DFT results

DD-RSH-CAM predicts that S substituting for O in rutile stannic oxide (space group P4$_{2}$/mnm) (remark: the host's gap may be too wide) has a transition level above valence band (+4/0) of 2.33 eV and a transition level below conduction band (+4/0) of 1.81 eV.
DD-r2SCAN gives the O self-interstitial next to the O self-interstitial in bixbyite yttria (ground-state configuration in each charge state) (remark: not checked against measurements) a transition level above valence band (+1/0) of 1.48 eV, a pressure coefficient of the transition level's height above the valence band (+1/0) of -16 meV/GPa and a pressure coefficient of the transition level's depth below the conduction band (+1/0) of 45 meV/GPa.
DD-RSH-CAM predicts that Ti on In's site in ZnInGaO4 (space group R3m) (remark: less sure for a partly filled d or f shell; the host's gap may be too wide; this method missed its lab check) has a transition level above valence band (+1/0) of 3.87 eV and a transition level below conduction band (+1/0) of 0.60 eV.
G₀W₀@r2SCAN + r2SCAN relaxation energies gives C substituting for Hf in ferroelectric orthorhombic hafnia (remark: the carriers may be the host's own; a charge may not be stable; the host's gap may be too narrow; the carriers probably lie mostly on the host's atoms; not converged with the cell's size; not checked against measurements) a transition level above valence band (+4/+3) of 0.92 eV.
HISS predicts that Fe substituting for Al in corundum (aluminum oxide) (spin magnetic moments of 4 and 5 μB in charge states +1 and 0, respectively, metastable in charge state +1) (remark: this method missed its lab check) has a transition level above valence band (+1/0) of 1.15 eV and a transition level below conduction band (+1/0) of 8.29 eV.
As measured, Si (Fd-3m) has a defect level above the valence band of 0.4 eV (for W, donor, probably interstitial). r²SCAN predicts that interstitial W in diamond cubic Si (space group Fd-3m) (in its lowest form at each charge) has a transition level above valence band (+1/0) of 0.13 eV, a pressure coefficient of the transition level's height above the valence band (+1/0) of -14 meV/GPa and a pressure coefficient of the transition level's depth below the conduction band (+1/0) of -4 meV/GPa.
r²SCAN predicts that Ru on Ga's site in wurtzite GaN (space group P63mc) (net spin 3 μB at charge 0 and 4 μB at charge -1, in a metastable form at charge 0) (remark: a lower electronic state was found; the spin is unsure; this method missed its lab check) has a transition level above valence band (0/-1) of 2.10 eV and a transition level below conduction band (0/-1) of 0.27 eV.
HSE gives C_S point defect in a free-standing Cairo-pentagonal PdS$_{2}$ monolayer (remark: such values missed their lab check) a transition level above valence band (0/-1) of 2.41 eV, a transition level below conduction band (0/-1) of -0.22 eV and a transition level relative to the vacuum level (0/-1) of -3.79 eV.